Task: estimate the PBE+U result for BeFe₅O₈ (F-43m).
Answer: cell volume per atom 10.2 Å^3/atom

Q: What does LDA give for WMoO₆ (Imma) (+1.2% strain applied along the [001] axis)?
A: The cell volume per atom is 13.7 Å^3/atom.

Q: What does SevenNet-0+D3(BJ) (machine-learned potential) give for BST50 (BaSrTi₂O₆) (P4mm)?
A: The cell volume per atom is 12.5 Å^3/atom.

Task: estimate the PBEsol result for Ti3Nb2C2N3 (Imm2) (-2.25% biaxial strain in the (001) plane).
Answer: cell volume per atom 9.7 Å^3/atom